Calculated properties

formula; symmetry; system; method; result
Hf2 Ni1 Zr1; P4/mmm; point defect Au_Ni, 1 of 8 replaced; r²SCAN; "unit cell dimension a 3.199 Å; lattice parameter c 7.553 Å; mean distance between the dopant and its 8 nearest neighbours 2.841 Å; relative variation of the volume per atom 1.439 %"
TiB; Pnma; (110) surface, 6.8 Å film; GGA-PBEsol; density of states N(E) averaged over approximately E_F ± 0.2 eV 0.699 states/eV per atom